the study of a defect (r²SCAN, against HSE06's band edges) run on Hg₂Nb₂O₇ (space group C2/c), Na on the Hg site finished: defect's formation energy in mid-gap, under the growth that favours it = 0.08 eV
the study of a defect (r²SCAN, against HSE06's band edges) run on Ga3O4F (space group Pnnm), interstitial H finished: defect's formation energy in mid-gap, under the growth that favours it = -0.16 eV